optB86b-vdW run on parallel bilayer of SnS2 on H-MoTe2 sliding from AbA BcA to AbA CaB stacking, sites lettered from the bottom, anions in capitals, strained to a common lattice (remark: not checked against measurements) finished: unit-cell parameter = 3.587 angstrom
ωB97M-V/SMD//B3LYP-D4 run on aqueous oxidation of the Si-Si bond of Si(OH)3-SiH3 (a cluster model of silicon) by H2O2 with H3O⁺, 3 further explicit waters, etchant at 1 mol/L, its parts already together, multistep oxidation (remark: this method missed its lab check) finished: ΔG(separated reactants → reactant complex) at 25 °C = 16.2 kJ mol⁻¹, ΔG‡(TS1) relative to separated reactants (Si–O formation + 2 H transfers, 25 °C) = 67.2 kJ mol⁻¹, ΔG(separated reactants → intermediate adduct) at 25 °C = 61.3 kJ mol⁻¹, free energy of the second transition state (formation of the Si-O bond, cleavage of the Si-Si and O-O bonds and 2 hydrogen transfers) with respect to the isolated reactants at 25 °C = 93.0 kJ mol⁻¹, Gibbs energy ΔG of the post-reactive complex relative to the reactants at infinite separation (25 °C) = -543.1 kJ mol⁻¹
PBEsol run on fcc rhodium bicrystal with a Σ3 [1-10] asymmetric tilt boundary joining (55-7) and (-1-13) planes (remark: the same calculation in r2SCAN missed its lab check) finished: grain boundary energy = 1.369 J/m²
r2SCAN+rVV10 run on perovskite BaTiO3 with 2 Al for Ti and 1 O vacancy in 8 formula units, lowest arrangement found, stress-free, space group P4mm, pseudocubic axes a ≤ b ≤ c (remark: this method missed its lab check; the cell is polar, so this may be a frozen ferroelectric's response) finished: soft-mode frequency (E ∥ a) = 105 cm^-1, wavenumber of the soft transverse optical phonon polarised along b = 105 cm^-1, frequency of the c-polarised soft phonon = 176 cm^-1, soft-mode dielectric strength normalised to the sum over all polar phonons (E ∥ a) = 0.57, soft-mode fraction of the ionic dielectric constant along b = 0.57, c-axis soft-mode contribution normalized to the c-axis ionic dielectric constant = 0.37